According to DFT (r2SCAN), Ag3TeS (#2) has an average atomic basin volume of silver from Bader analysis of 19.5 Å3, an average atomic basin volume of tellurium from Bader analysis of 31.9 Å3 and an average atomic basin volume of sulfur from Bader analysis of 24.5 Å3.
At the DFT (r2SCAN) level, CaMgZn17 (#160) shows an average atomic basin volume of calcium from Bader analysis of 13.7 Å3, an average atomic basin volume of magnesium from Bader analysis of 7.4 Å3 and an average atomic basin volume of zinc from Bader analysis of 16.1 Å3.
According to DFT (r2SCAN), Ba2Ag3AlGe4 (#115) has an average atomic basin volume of barium from Bader analysis of 25.9 Å3, an average atomic basin volume of silver from Bader analysis of 21.9 Å3, an average atomic basin volume of aluminum from Bader analysis of 12.9 Å3 and an average atomic basin volume of germanium from Bader analysis of 24.6 Å3.
At the DFT (r2SCAN) level, LaRuRhB2 (#22) shows an average atomic basin volume of lanthanum from Bader analysis of 20.5 Å3, an average atomic basin volume of ruthenium from Bader analysis of 17.4 Å3, an average atomic basin volume of rhodium from Bader analysis of 17.8 Å3 and an average atomic basin volume of boron from Bader analysis of 9.9 Å3.
According to r²SCAN+rVV10, Y8BTe4Se3 (R-3m) has an average atomic basin volume of yttrium from Bader analysis of 16.5 Å3, an average atomic basin volume of boron from Bader analysis of 27.1 Å3, an average atomic basin volume of tellurium from Bader analysis of 39.8 Å3 and an average atomic basin volume of selenium from Bader analysis of 31.9 Å3.
At the DFT (r2SCAN) level, Mn4ZnGeN2 (#187) shows an average atomic basin volume of manganese from Bader analysis of 10.4 Å3, an average atomic basin volume of zinc from Bader analysis of 16.9 Å3, an average atomic basin volume of germanium from Bader analysis of 18.2 Å3 and an average atomic basin volume of nitrogen from Bader analysis of 10.5 Å3.
At the DFT (r2SCAN) level, VPtB (Cmcm) shows an average atomic basin volume of vanadium from Bader analysis of 8.2 Å3, an average atomic basin volume of platinum from Bader analysis of 17.6 Å3 and an average atomic basin volume of boron from Bader analysis of 7.7 Å3.
At the DFT (r2SCAN) level, trivanadium silicide (V3Si) (#121) shows an average atomic basin volume of vanadium from Bader analysis of 11.7 Å3 and an average atomic basin volume of silicon from Bader analysis of 17.7 Å3.
At the DFT (r2SCAN) level, SrTiAsO (P63mc) shows an average atomic basin volume of strontium from Bader analysis of 18.7 Å3, an average atomic basin volume of titanium from Bader analysis of 12.3 Å3, an average atomic basin volume of arsenic from Bader analysis of 36.9 Å3 and an average atomic basin volume of oxygen from Bader analysis of 18.1 Å3.
According to r²SCAN+U, Li9Fe3O2F14 (#2) has an average atomic basin volume of lithium from Bader analysis of 3.0 Å3, an average atomic basin volume of iron from Bader analysis of 7.4 Å3, an average atomic basin volume of oxygen from Bader analysis of 15.4 Å3 and an average atomic basin volume of fluorine from Bader analysis of 14.5 Å3.
According to DFT (r2SCAN), NaInTa(PO4)3 (R3c) has an average atomic basin volume of sodium from Bader analysis of 9.7 Å3, an average atomic basin volume of indium from Bader analysis of 10.6 Å3, an average atomic basin volume of tantalum from Bader analysis of 9.2 Å3, an average atomic basin volume of phosphorus from Bader analysis of 2.8 Å3 and an average atomic basin volume of oxygen from Bader analysis of 16.8 Å3.
At the DFT (r2SCAN) level, CsEuF3 (#221) shows an average atomic basin volume of cesium from Bader analysis of 37.2 Å3, an average atomic basin volume of europium from Bader analysis of 18.4 Å3 and an average atomic basin volume of fluorine from Bader analysis of 17.8 Å3.
At the DFT (r2SCAN) level, Th2N2Po (#139) shows an average atomic basin volume of thorium from Bader analysis of 21.2 Å3, an average atomic basin volume of nitrogen from Bader analysis of 14.3 Å3 and an average atomic basin volume of polonium from Bader analysis of 43.4 Å3.
According to r²SCAN+rVV10, Y5Bi3S (#193) has an average atomic basin volume of yttrium from Bader analysis of 17.9 Å3, an average atomic basin volume of bismuth from Bader analysis of 40.7 Å3 and an average atomic basin volume of sulfur from Bader analysis of 24.5 Å3.
At the r²SCAN+rVV10 level, NbSeS (#186) shows an average atomic basin volume of niobium from Bader analysis of 13.2 Å3, an average atomic basin volume of selenium from Bader analysis of 25.7 Å3 and an average atomic basin volume of sulfur from Bader analysis of 23.7 Å3.
At the DFT (r2SCAN) level, ZrNbMo (Imma) shows an average atomic basin volume of zirconium from Bader analysis of 16.0 Å3, an average atomic basin volume of niobium from Bader analysis of 19.4 Å3 and an average atomic basin volume of molybdenum from Bader analysis of 22.1 Å3.
At the DFT (r2SCAN) level, ordered Hf0.5Zr1.5Au (#99) shows an average atomic basin volume of hafnium from Bader analysis of 18.0 Å3, an average atomic basin volume of zirconium from Bader analysis of 17.8 Å3 and an average atomic basin volume of gold from Bader analysis of 25.5 Å3.
According to DFT (r2SCAN), V3Au (#65) has an average atomic basin volume of vanadium from Bader analysis of 13.1 Å3 and an average atomic basin volume of gold from Bader analysis of 19.2 Å3.
According to DFT (r2SCAN), CuIn4 (#123) has an average atomic basin volume of copper from Bader analysis of 16.4 Å3 and an average atomic basin volume of indium from Bader analysis of 25.7 Å3.
At the DFT (r2SCAN) level, HfAuB (Cmcm) shows an average atomic basin volume of hafnium from Bader analysis of 12.3 Å3, an average atomic basin volume of gold from Bader analysis of 19.6 Å3 and an average atomic basin volume of boron from Bader analysis of 10.2 Å3.
At the DFT (r2SCAN) level, Ti2GeO6 (#136) shows an average atomic basin volume of titanium from Bader analysis of 6.8 Å3, an average atomic basin volume of germanium from Bader analysis of 6.0 Å3 and an average atomic basin volume of oxygen from Bader analysis of 11.8 Å3.
According to r²SCAN+rVV10, Cs2HgTeBr6 (#225) has an average atomic basin volume of cesium from Bader analysis of 42.6 Å3, an average atomic basin volume of mercury from Bader analysis of 25.5 Å3, an average atomic basin volume of tellurium from Bader analysis of 22.4 Å3 and an average atomic basin volume of bromine from Bader analysis of 39.3 Å3.
At the r²SCAN+rVV10 level, C9H8INO2S (P-1) shows an average atomic basin volume of carbon from Bader analysis of 9.1 Å3, an average atomic basin volume of hydrogen from Bader analysis of 6.8 Å3, an average atomic basin volume of oxygen from Bader analysis of 15.4 Å3, an average atomic basin volume of nitrogen from Bader analysis of 22.1 Å3, an average atomic basin volume of sulfur from Bader analysis of 23.0 Å3 and an average atomic basin volume of iodine from Bader analysis of 42.5 Å3.
According to r²SCAN+U, Nd3FeO6 (#36) has an average atomic basin volume of neodymium from Bader analysis of 16.7 Å3, an average atomic basin volume of iron from Bader analysis of 10.3 Å3 and an average atomic basin volume of oxygen from Bader analysis of 15.0 Å3.
At the r²SCAN+rVV10 level, Cd2PtBr8 (#12) shows an average atomic basin volume of cadmium from Bader analysis of 19.3 Å3, an average atomic basin volume of platinum from Bader analysis of 16.2 Å3 and an average atomic basin volume of bromine from Bader analysis of 34.2 Å3.
At the r²SCAN+rVV10 level, Cs2CoMnS4 (#70) shows an average atomic basin volume of cesium from Bader analysis of 37.1 Å3, an average atomic basin volume of cobalt from Bader analysis of 11.7 Å3, an average atomic basin volume of manganese from Bader analysis of 11.4 Å3 and an average atomic basin volume of sulfur from Bader analysis of 32.1 Å3.
According to DFT (r2SCAN), La2AgIn8 (#123) has an average atomic basin volume of lanthanum from Bader analysis of 23.7 Å3, an average atomic basin volume of silver from Bader analysis of 21.7 Å3 and an average atomic basin volume of indium from Bader analysis of 27.5 Å3.
At the DFT (r2SCAN) level, MgHfZn4 (#191) shows an average atomic basin volume of magnesium from Bader analysis of 6.5 Å3, an average atomic basin volume of hafnium from Bader analysis of 15.6 Å3 and an average atomic basin volume of zinc from Bader analysis of 19.3 Å3.
At the DFT (r2SCAN) level, PuSeS (#14) shows an average atomic basin volume of plutonium from Bader analysis of 19.8 Å3, an average atomic basin volume of selenium from Bader analysis of 22.5 Å3 and an average atomic basin volume of sulfur from Bader analysis of 25.1 Å3.
At the r²SCAN+rVV10 level, ordered HgTe0.25Se0.75 (#31) shows an average atomic basin volume of mercury from Bader analysis of 27.9 Å3, an average atomic basin volume of tellurium from Bader analysis of 38.5 Å3 and an average atomic basin volume of selenium from Bader analysis of 31.0 Å3.
At the DFT (r2SCAN) level, BaPt3In2 (P6/mmm) shows an average atomic basin volume of barium from Bader analysis of 25.1 Å3, an average atomic basin volume of platinum from Bader analysis of 23.8 Å3 and an average atomic basin volume of indium from Bader analysis of 16.9 Å3.
At the r²SCAN+rVV10 level, Tl5YBr8 (#1) shows an average atomic basin volume of thallium from Bader analysis of 31.3 Å3, an average atomic basin volume of yttrium from Bader analysis of 15.3 Å3 and an average atomic basin volume of bromine from Bader analysis of 35.0 Å3.